Simulation summary

Task: estimate the G0W0@HSE06 with spin-orbit coupling result for CaGeSBr (P3̄m1).
Answer: E_inv (G0W0, negative for inverted bands) 0.86 eV and class margin from G₀W₀ quasiparticle energies 0.86 eV